Compound	Symmetry	Functional	Result
orthorhombic C7H8S3	#19	r2SCAN+rVV10	2p-projected electron count per C site in the occupied bands 3.2; 1s-projected electron count per H site in the occupied bands 0.7; barycentre of the filled part of the H 1s band referenced to the valence band edge Ev -5.80 eV; 3p-projected electron count per S site in the occupied bands 4.0; barycentre of the filled part of the S 3p band referenced to the valence band edge Ev -3.09 eV
monoclinic Sr2PtZn2	#12	r²SCAN	5d-projected electron count per Pt site in the occupied bands 9.5; barycentre of the filled part of the Pt 5d band referenced to the Fermi energy -3.12 eV; 3d-projected electron count per Zn site in the occupied bands 10; barycentre of the filled part of the Zn 3d band referenced to the Fermi energy -7.38 eV